Compound	Symmetry	System	Method	Result
TiMoTe₄	-	two-dimensional (2D) nanosheet	DFT (PBE)	formation energy from the elements -0.36 eV/atom
tetragonal Mg₂ZnO₃	I4/mmm, tetragonal	+1.6% uniaxial deformation along [100]	DFT (PBEsol)	c-axis length 12.60 Å; theoretical density 4.687 g/cm3; mean distance to the closest neighbouring atom 2.095 Å; shortest bond length from O to its first coordination sphere 2.085 Å; maximum first-shell bond length around oxygen 2.134 Å; average Poisson strain -0.355 %